DFT results

monoclinic Ga4Au2Sc3 (C2/m, monoclinic), Ge_Ga (next to 1 Au and 2 Ga), 1 in 16 by BEEF-vdW (remark: doubtful: it includes the strain energy of another functional's geometry) => substitution energy 0.25 eV
orthorhombic CuLaO3(100) surface (Pbcm, orthorhombic), 8.0 Å film by HISS (remark: doubtful: it includes the strain energy of another functional's geometry) => γ_surf 0.87 J m⁻²